DFT results

compound  symmetry  case  functional  remark  result
ThPt5  P6/mmm  cell parameters taken from ThCo5  r²SCAN  doubtful  near-Fermi-level density of states (DOS, window half-width ≈ 0.2 eV) 0.470 states/eV per atom
Co23B3C3  R3m  -  PBE  -  enthalpy of formation -0.02 eV/atom
LiBeBi  P4/nmm  -  PET-OMat-S (machine-learned potential)  -  V/N 19.0 A^3/atom
Co5NiGe3Si3  Imm2  -  LDA  -  magnetization M 0.12 μ_B/atom